Simulation summary

amorphous InGaZnO4 with 6.9 OH per nm², band of the bend of OH bonded to two Zn (mixed with the bend of OH bonded to Ga and Zn; the higher in wavenumber of 2 such; 2 modes per cell) at the reacting site after the step O-H* + O-AlCl2* → (O)2AlCl* + HCl (earlier: AlCl3 monomer binds at O-H and loses Cl as HCl), 1.2 nm² cell | r2SCAN+rVV10 (remark: such values missed their lab check in r2SCAN+rVV10; one small patch, and a learned potential made the glass; other bonds also changed, which the equation doesn't show; the product may have lower forms) | harmonic wavenumber of the band's lowest mode 812 cm-1 | harmonic wavenumber of the band's highest mode 843 cm-1